First-principles data

When the V_Cu⁰ defect (next to 8 Au and 4 Cu) in Au4Cu3In (C2/m, no. 12) (32-site supercell, all Δμ = 0 relative to the elemental phases) is calculated with HSE06 (remark: doubtful: it includes the strain energy of another functional's geometry), the formation energy is 0.63 eV.

We ran optPBE-vdW on a neutral Sr vacancy (site 1 of 2) in BaSr3S4 (P4/mmm) (32-atom cell, from the pure elements) (remark: doubtful: it includes the strain energy of another functional's geometry) and found that its formation energy is 7.51 eV.

When ordered Ge0.0625Si0.9375 (R3, no. 146) is calculated with LAK (remark: doubtful), the mean density of states in a window of roughly ±0.4 eV centred on E_F is 0.047 states/eV per atom.

When the Fe_Sn defect in SrSnO3 (Imma, no. 74) (substituted fraction x = 1/6) is calculated with r2SCAN, the substitution energy E_sub is 1.91 eV.

We ran PBEsol on the (11-20) surface of Pd2AsTe (P-6m2) (7.9 Å film) and found that its workfunction is 4.83 eV.

We ran HSE06 on InGeI3(110) (Cmcm, no. 63) (film 4.1 angstroms in thickness) (remark: doubtful: the cell's symmetry or starting geometry may have kept it from a lower structure) and found that its EA is 4.51 eV.

When MgPtPdAu (Pmmm) is calculated with rev-vdW-DF2, the mean density of states in a window of roughly ±0.4 eV centred on E_F is 0.629 states/eV per atom.

We ran r2SCAN on the Ba_i⁰ defect in Ba2ScIrO6 (Fm-3m, no. 225) (30-atom supercell) and found that its largest displacement of a host atom is 0.615 Å.

When a neutral O vacancy (next to 1 Hf and 1 Zr) in Ba3Hf2ZrO9 (P-3m1) (45-atom cell, from the pure elements) is calculated with PBEsol, the formation energy is 6.67 eV.

When the Na_Sn defect in Cu2SnTe3 (Cm, no. 8) (substituted fraction x = 1/5) is calculated with vdW-DF2, the mean density of states in a window of roughly ±0.4 eV centred on E_F is 0.370 states/eV per atom.

We ran GAM on the Ru_Sn⁰ defect in ordered RuGe0.5Sn0.5 (P4/mmm, no. 123) (32-atom supercell) and found that its mean density of states in a window of roughly ±0.4 eV centred on E_F is 0.495 states/eV per atom.

We ran r2SCAN on Mg2RuGa3 (R-3m, no. 166) and found that its lattice parameter a is 5.235 Å and its lattice constant c is 12.43 Å.

We ran r²SCAN+SOC on SrCaInN(001) (Cmcm, no. 63) (film 9.9 angstroms in thickness) and found that its mean density of states in a window of roughly ±0.2 eV centred on E_F is 0.428 states/eV per atom.

We ran HSEsol on BaSr2Mg3O6 (C2, no. 5) and found that its calculated electronic band gap is 4.60 eV.

When the V_P⁰ defect in MgBe2P2 (P-3m1, no. 164) (45-site supercell, all Δμ = 0 relative to the elemental phases) is calculated with rMS-RPBEl, the formation energy is 3.88 eV.

We ran MS-PBEl on the Hf_Nb defect (site 3 of 3) in Nb5V (C2/m, no. 12) (substituted fraction x = 1/20) and found that its mean density of states in a window of roughly ±0.4 eV centred on E_F is 1.409 states/eV per atom.

When Mg2Cd3S4Se(010) (Imm2, no. 44) (film 8.2 angstroms in thickness) is calculated with r2SCAN, the surface energy σ is 0.51 J m-2.

When Ti4AlGeN2 (P-6m2) is calculated with HSE06, the mean density of states in a window of roughly ±0.2 eV centred on E_F is 0.341 states/eV per atom.

When the (0001) surface of SnTe2 (P-3m1) (22.8 Å film) is calculated with MS-PBEl, the mean density of states in a window of roughly ±0.2 eV centred on E_F is 0.541 states/eV per atom.

We ran HSE12s on FeAuZn(110) (P4/nmm, no. 129) (film 8.3 angstroms in thickness) (remark: doubtful: it includes the strain energy of another functional's geometry) and found that its surface energy σ is 0.98 J m-2.

We ran PBEsol on Fe2AlSi (P4/mmm, no. 123) and found that its mean density of states in a window of roughly ±0.4 eV centred on E_F is 0.851 states/eV per atom.

We ran r2SCAN on La5InTe4 (I4/m, no. 87) and found that its lattice parameter a is 10.33 Å and its lattice constant c is 6.513 Å.

When ordered Zr0.8Ti0.2C(110) (I4/mmm, no. 139) (film 9.2 angstroms in thickness) is calculated with PBEsol, the mean density of states in a window of roughly ±0.2 eV centred on E_F is 0.175 states/eV per atom.

We ran PBEsol on NiCu3Al2 (C2/m, no. 12) and found that its cell volume per atom is 12.4 Å³/atom.